r2SCAN+rVV10 run on freestanding Hf0.5Zr0.5O2 membrane with (001) faces and 6 cation layers, derived from the polar oIII polymorph (Pca2_1), polar axis c, Hf and Zr in alternate planes, with 4 H2O taken up on each face and 1 × (H⁺ taken off on the positive face and H⁺ added on the negative face) per 26 Å² cell (remark: not checked against measurements) finished: σ_surf along the 5.04 Å cell vector (tension-positive convention) = 0.32 N/m, surface stress perpendicular to the 5.04 Å cell edge (tensile positive) = -1.18 N/m, magnitude of the surface shear stress along the 5.04 Å cell edge = 0.37 N/m